Simulation summary

Crystal & Space group & System & Method & Result \\
\hline
aluminum nitride & P63mc & wurtzite structure, in shear on (11-22) along [-1-123], other stresses relaxed & r²SCAN & minimum Al–N distance at maximum stress among atoms that are neighbors in the unstrained crystal 1.85 Å; largest separation of initially neighbouring aluminum and nitrogen atoms at the highest stress reached 1.96 Å \\
gaseous AlH2(Me-amd) & - & Me-amd: N,N'-dimethylacetamidinate & PBE0-D3(BJ) & shortest Al-N distance from center to ligand 1.928 Å; maximum aluminum-nitrogen bond distance, central atom to ligand 1.931 Å; Al-H bond length (central atom to ligand) 1.593 Å; Knizia IAO charge on the central Al atom 0.83 e; Bader partial charge on the central aluminum atom 2.34 e \\